{"formula": "Sn incorporated in Si(001) at ε = +1.3% under Br exposure with Δμ(Br) = −0.55 eV", "xc": "LDA", "surface energy γ [J/m2]": 0.794, "average surface stress f [N/m]": 0.298, "phase-boundary distance [eV]": 0.58, "segregation energy E_seg [eV]": -0.164}